Simulation summary

Task: estimate the HISS result for monoclinic intermetallic Ni5InCu4Bi2 [#8] (on the lattice of Ni5AgCu4Bi2).
Answer: density of states within about 0.4 eV of the Fermi level 0.310 states/eV per atom

Q: What does hybrid DFT (HSE06) give for orthorhombic intermetallic MnFe3Ni8 [#69] (+3% shear strain between [001] and [010])?
A: The density of states within about 0.4 eV of the Fermi level is 0.262 states/eV per atom, the spin polarisation near the Fermi level is -18.23 % and the largest spin moment on one atom is 3.824 μB.

Task: estimate the BEEF-vdW result for orthorhombic La2NiP (lanthanum nickel phosphide) [#62].
Answer: density of states within about 0.4 eV of the Fermi level 0.805 states/eV per atom

Task: estimate the DFT (r2SCAN) result for tetragonal Ba7Bi3S2 (barium bismuth sulfide) [#139].
Answer: density of states within about 0.4 eV of the Fermi level 0.445 states/eV per atom

Q: What does DFT (r2SCAN) give for trigonal ZrNbGaC (zirconium niobium gallium carbide) [#156]?
A: The density of states within about 0.4 eV of the Fermi level is 0.332 states/eV per atom.

Q: What does WC give for orthorhombic intermetallic AlIn [#51]?
A: The density of states within about 0.4 eV of the Fermi level is 0.456 states/eV per atom.

Task: estimate the DFT (PBEsol) result for monoclinic Ta2VTiHfC5 [#6] (+0.8% biaxial strain in the (001) plane).
Answer: density of states within about 0.4 eV of the Fermi level 0.328 states/eV per atom, energy relative to the unstrained cell 2.452 meV/atom and mean in-plane stress, positive in tension 4.554 GPa

Task: estimate the DFT (PBEsol) result for monoclinic Cr6Al2GaB6 (chromium aluminum gallium boride) [#12] (+2% biaxial strain in the (100) plane).
Answer: density of states within about 0.4 eV of the Fermi level 0.608 states/eV per atom, energy relative to the unstrained cell 11.27 meV/atom and mean in-plane stress, positive in tension 9.924 GPa